Computed values

At the CCSD(T)//ωB97X-D3(BJ) level, Sn(NH2)⁻ formation by electron attachment to gas-phase SnCl(NH2) with loss of a neutral chlorine atom (remark: not checked against measurements) shows a minimum energy thermochemically required for the reaction at 0 K of 3.48 eV.

At the r2SCAN with HSE06 band edges level, Sb_Hf in hafnium zirconate (space group P-1, triclinic) (an ordered alloy) (remark: such peaks were too low in GaN; this method missed its lab check on levels) shows a photoluminescence peak energy for radiative recombination of a valence-band hole with the defect in charge state -1 of 1.93 eV.

According to GGA-PBEsol, the band of the Mo-O stretch of O bonded to Mo and Si (mixed with the Si-O stretch of O bonded to Mo and Si; one mode per cell) at the reacting site before the step O-MoCl4* + H2O + H2O → O-MoCl3(OH)* + HCl + H2O (earlier: MoCl5 binds at O-H and loses Cl as HCl) on α-cristobalite SiO2(101) surface with 4.9 single silanol groups per nm² (1.6 nm² cell) (remark: not checked against measurements) has a per-cell infrared absorption intensity for light polarized normal to the surface of 380 km/mol.

According to PBE0-D3(BJ)//ωB97X-D3(BJ), the loss of F⁻ from GaHFCl on gas-phase electron attachment to leave neutral GaHCl (remark: not checked against measurements) has a minimum energy thermochemically required for the reaction at 0 K of 2.05 eV.